Simulation summary

- reaction HiPr-amd* → iPr-amd* + H* on Ni/Si-terminated NiSi(111), HiPr-amd: N,N'-diisopropylacetamidine, iPr-amd: N,N'-diisopropylacetamidinate: rev-vdW-DF2 (remark: this method missed its lab check) activation energy from the adsorbed reactant 0.61 eV, energy of the activated complex relative to the reactant in the gas phase -1.73 eV
- aqueous half-reaction [FeF(H2O)5]²⁺ + e⁻ ⇌ [FeF(H2O)5]⁺: ωB97M-V/C-PCM//B3LYP-D4 with no outer waters and a literature proton hydration energy (remark: the same calculation in ωB97M-V/SMD missed its lab check) standard electrode potential vs SHE 1.73 V
- gas-phase abstraction reaction of AlF3 with SiH3 to give AlF2 and SiH3F: transition-state theory with Eckart tunneling on ωB97M-V//ωB97X-D3(BJ) log10 of the bimolecular rate constant in cm³/(molecule·s) at 100 °C (high-pressure limit) -15.1, log10 of the bimolecular rate constant in cm³/(molecule·s) at 200 °C (high-pressure limit) -14.6, log10 of the bimolecular rate constant in cm³/(molecule·s) at 300 °C (high-pressure limit) -14.2, log10 of the bimolecular rate constant in cm³/(molecule·s) at 400 °C (high-pressure limit) -13.9
- WO3 in No. 14, Ru_W defect: r2SCAN (remark: the spin is unsure; a lower state may be missing) no. of unpaired e⁻ (charge -4) 0.0